First-principles data

According to DFT (r2SCAN), Nb2CuAl3 (P63/mmc) has an E<sub>f</sub> of -0.49 eV/atom.
At the DFT (r2SCAN) level, Si<sub>7</sub>C<sub>5</sub>Ge<sub>2</sub> (I-4m2, No. 119) shows an E<sub>f</sub> of 0.08 eV/atom.
At the DFT (r2SCAN) level, coesite (SiO<sub>2</sub>) shows an E<sub>f</sub> of -3.04 eV/atom. In experiments on SiO2 (C2/c), the formation enthalpy is -906.6 kJ/mol, or -3.1321 eV/atom (coesite, 298 K).
According to hybrid DFT (HSE06), Pt<sub>2</sub>NbZr<sub>5</sub> (P-4m2, No. 115) (remark: doubtful: it includes the strain energy of another functional's geometry) has an E<sub>f</sub> of -0.61 eV/atom.
At the DFT (r2SCAN) level, CuK<sub>4</sub>RbSb<sub>2</sub> (R-3m, No. 166) shows an E<sub>f</sub> of -0.49 eV/atom.
According to BLYP, HgZrS<sub>2</sub> (C2/c, No. 15) (remark: doubtful: it includes the strain energy of another functional's geometry) has an E<sub>f</sub> of -1.18 eV/atom.
According to hybrid DFT (HSE06), TiNb2Ge (Cmcm) has an E<sub>f</sub> of -0.33 eV/atom.
At the DFT (r2SCAN) level, Cu<sub>2</sub>RhNiCa<sub>6</sub> (Pm, No. 6) shows an E<sub>f</sub> of -0.13 eV/atom.
According to DFT-LDA, FeAs4 (C2/m) (remark: doubtful: it includes the strain energy of another functional's geometry) has an E<sub>f</sub> of -0.18 eV/atom.
According to rMS-RPBEl, rhombohedral BiBaO<sub>3</sub> has an E<sub>f</sub> of -1.67 eV/atom.
According to rev-vdW-DF2, VMo2 (I4/mmm) (remark: doubtful: it includes the strain energy of another functional's geometry) has an E<sub>f</sub> of -0.12 eV/atom.
According to DFT (r2SCAN), CuCo (R-3m, No. 166) has an E<sub>f</sub> of 0.02 eV/atom.
At the DFT (PBEsol) level, Zn<sub>8</sub>SeTe<sub>7</sub> (Pmm2, No. 25) shows an E<sub>f</sub> of -0.42 eV/atom.
According to GAM, half-Heusler RhHfAs (F-43m, No. 216) has an E<sub>f</sub> of -0.47 eV/atom.
At the DFT (r2SCAN) level, Ga<sub>2</sub>Co<sub>4</sub>Nb<sub>4</sub>SbAs (I-4, No. 82) shows an E<sub>f</sub> of -0.46 eV/atom.
According to r²SCAN+SOC, ZrW2MoN2 (P4mm) (remark: doubtful: it includes the strain energy of another functional's geometry) has an E<sub>f</sub> of -0.17 eV/atom.
According to MS-B86bl, Co<sub>5</sub>Rh<sub>2</sub>Ru<sub>3</sub> (P3m1, No. 156) (remark: doubtful: it includes the strain energy of another functional's geometry) has an E<sub>f</sub> of 0.13 eV/atom.
At the r²SCAN+D3(BJ)-ATM level, MgBa<sub>2</sub>O<sub>3</sub> (C2/c, No. 15) shows an E<sub>f</sub> of -2.85 eV/atom.
According to MACE-MPA-0 (machine-learned potential), Zn<sub>4</sub>Ba<sub>2</sub>SiGe<sub>3</sub>O<sub>14</sub> (Pm, No. 6) has an E<sub>f</sub> of -2.18 eV/atom.
According to PBEsol+D3(BJ), Sn<sub>4</sub>Cu (P4/nbm, No. 125) (remark: doubtful: it includes the strain energy of another functional's geometry) has an E<sub>f</sub> of -0.06 eV/atom.
According to vdW-DF2, Ga<sub>2</sub>GeTe (I-42d, No. 122) (remark: doubtful: it includes the strain energy of another functional's geometry) has an E<sub>f</sub> of -0.17 eV/atom.
According to optB86b-vdW, Bi<sub>2</sub>HgSn<sub>2</sub> (P-1, No. 2) (remark: doubtful: it includes the strain energy of another functional's geometry) has an E<sub>f</sub> of 0.03 eV/atom.
At the SevenNet-0 (machine-learned potential) level, Ti3Sn5O16 (C2) shows an E<sub>f</sub> of -2.18 eV/atom.
At the DFT (r2SCAN) level, Al<sub>2</sub>Ni<sub>2</sub>Se<sub>5</sub> (P-3m1, No. 164) (remark: not the ground state; doubtful: it includes the strain energy of another functional's geometry) shows an E<sub>f</sub> of -0.61 eV/atom.